Simulation summary

| Formula | Case | Method | Remark | Lower estimate of log10 of the relative uptake rate, Pt(111) vs. SiO$_{2}$, at T = 250 °C | Lower estimate of log10 of the relative uptake rate, Pt(111) vs. SiO$_{2}$, at T = 400 °C | Lower estimate of log10 of the relative uptake rate, Pt(111) vs. SiO$_{2}$, at T = 550 °C | Upper limit of the log10 uptake-rate ratio Pt(111)/SiO$_{2}$ at 250 °C | Upper limit of the log10 uptake-rate ratio Pt(111)/SiO$_{2}$ at 400 °C | Upper limit of the log10 uptake-rate ratio Pt(111)/SiO$_{2}$ at 550 °C |
|---|---|---|---|---|---|---|---|---|---|
| clean (111) surface of platinum in comparison with amorphous SiO$_{2}$ bearing 4.1 OH per square nanometer | initial uptake of MoO2Br2 with no inhibitor, precursor at 10 Pa | transition-state theory on optB88-vdW//r²SCAN+rVV10 (no better than guessing on published processes) | r2SCAN+rVV10 missed its lab check on sticking probabilities; first steps on ideal surfaces, not a film's selectivity; one patch of a glass that a learned potential made; the limits are for a further step that takes 1 s or no time; the slab has a lower form; this approach missed its lab check on selectivity | 2.2 | -0.4 | -2.5 | 5.1 | 5.0 | 4.4 |